formula  space group  system  functional  result
uranium iridium silicide (UIrSi<sub>3</sub>)  I4mm, No. 107  Ir-site Pd, sublattice concentration 1/5  HISS  density of states within about 0.4 eV of the Fermi energy 0.240 states/eV per atom; spin polarisation near the Fermi level 8.26 %; total spin magnetic moment of the cell 13.79 μ_B; maximum site-projected spin moment 2.543 μ_B
Fe2Pt2Ni5  C2/m  -  DFT (r2SCAN)  volume 12.1 A^3/atom